hydroxylated (0001) slab of wurtzite ZnO (bridging OH: 5.6 nm⁻²), surface O atom (bonded to 3 Zn, and to Zn of the adsorbate; level with the adsorbate-free surface's top heavy atom) beside the adsorbed product of the step O-ZnEt* + N2O → O-Zn(OEt)* + N2 (earlier: ZnEt2 binds at O-H and loses Et as C2H6), coverage = 0.92/nm2 by r2SCAN ΔSCF on r2SCAN+rVV10 geometries (remark: its lab check passed, but had no case like this; the slab has an unscreened polarization field; the slab's own field lowers the top's lines by roughly 0.2 eV against the substrate's; the product may have lower forms) -> EB(O 1s) (adsorbate-free surface E_vac = 0, calibrated to one experimental line) 532.72 eV, oxygen 1s core-electron binding energy shift (ΔCEBE) from the same level in the substrate -0.56 eV, O 1s initial-state shift vs. the substrate line -0.46 eV
hydroxylated α-Al2O3(0001), with 15.3 bridging OH per nm², surface O atom (bonded to 2 Al, and to N of the adsorbate; accepting an H bond from O; level with the adsorbate-free surface's top heavy atom) beside reacted atomic N (turned into NH (with H from the slab, on O)), coverage 0.73 per nm² by HSE06 ΔSCF on r2SCAN+rVV10 geometries (remark: its lab check passed, but had no case like this; other products may be lower) -> EB(O 1s) (adsorbate-free surface E_vac = 0, calibrated to one experimental line) 536.56 eV, oxygen 1s core-electron binding energy shift (ΔCEBE) from the same level in the substrate 2.40 eV
clean m-HfO2(-111), surface O atom (bonded to 2 Hf, and to Co of the adsorbate; 0.1 Å above the adsorbate-free surface's top heavy atom) beside reacted dicobalt hexacarbonyl tert-butylacetylene (rearranged), coverage = 0.76/nm2 by r2SCAN ΔSCF on r2SCAN+rVV10 geometries (remark: its lab check passed, but had no case like this; other products may be lower; less sure, as electrons probably drifted into a level that the hole pulls down) -> EB(O 1s) (adsorbate-free surface E_vac = 0, calibrated to one experimental line) 534.90 eV, oxygen 1s core-electron binding energy shift (ΔCEBE) from the same level in the substrate -0.58 eV, final-state contribution to the O 1s core-level shift relative to the substrate peak -0.20 eV
pristine hexagonal La2O3(0001), surface O atom (bonded to 3 La, and to Si of the adsorbate; 0.6 Å above the adsorbate-free surface's top heavy atom) beside reacted SiHCl3 (split into Cl2HSi (on La and O) and Cl (on La)), coverage = 0.83/nm2 by r2SCAN ΔSCF on r2SCAN+rVV10 geometries (remark: its lab check passed, but had no case like this; other products may be lower; a little less sure, as it converged slowly) -> EB(O 1s) (adsorbate-free surface E_vac = 0, calibrated to one experimental line) 535.76 eV
bare rutile TiO2(110), O atom (in CH3O; bonded to C, and to Ti of the surface) of the adsorbed product of the step MeOH → OMe* + H* (MeOH dissociates at a bond to H), coverage 0.87 per nm² by PBEsol ΔSCF on r2SCAN+rVV10 geometries (remark: the product may have lower forms) -> EB(O 1s) (adsorbate-free surface E_vac = 0, calibrated to one experimental line) 537.10 eV, oxygen 1s core-electron binding energy shift (ΔCEBE) from the same level in the substrate 0.99 eV
TMS-functionalized α-cristobalite SiO2(101) with 2.4 O-TMS and 2.4 OH per nm², surface O atom (bonded to H and Si, and to Al of the adsorbate; 3.4 Å below the adsorbate-free surface's top heavy atom) beside intact adsorbed AlHMe2, coverage = 0.61/nm2 by PBEsol ΔSCF on r2SCAN+rVV10 geometries (remark: its lab check passed, but had no case like this; one of several forms of this termination) -> EB(O 1s) (adsorbate-free surface E_vac = 0, calibrated to one experimental line) 538.87 eV, oxygen 1s core-electron binding energy shift (ΔCEBE) from the same level in the substrate 1.64 eV
clean m-ZrO2(-111), surface O atom (bonded to 3 Zr, and to Zr of the adsorbate; 0.4 Å below the adsorbate-free surface's top heavy atom) beside intact adsorbed Zr(NEtMe)4, coverage = 0.75/nm2 by HSE06 ΔSCF on r2SCAN+rVV10 geometries (remark: its lab check passed, but had no case like this) -> EB(O 1s) (adsorbate-free surface E_vac = 0, calibrated to one experimental line) 534.94 eV, oxygen 1s core-electron binding energy shift (ΔCEBE) from the same level in the substrate -0.24 eV
a-InGaZnO4 with OH coverage of 6.9 nm⁻², O atom (in C2H7GaNO; bonded to H and Ga; accepting an H bond from O) of the adsorbed product of the step O-Ga(NMe2)2* + H2O → O-Ga(NMe2)(OH)* + HNMe2 (earlier: Ga(NMe2)3 monomer binds at O-H and loses NMe2 as HNMe2), coverage = 0.86/nm2 by r2SCAN ΔSCF on r2SCAN+rVV10 geometries (remark: its lab check passed, but had no case like this; one small patch, and a learned potential made the glass; the surface is metastable, as it has a lower form; the product may have lower forms) -> EB(O 1s) (adsorbate-free surface E_vac = 0, calibrated to one experimental line) 536.83 eV, oxygen 1s core-electron binding energy shift (ΔCEBE) from the same level in the substrate 2.28 eV, O 1s initial-state shift vs. the substrate line 0.68 eV, final-state contribution to the O 1s core-level shift relative to the substrate peak 1.60 eV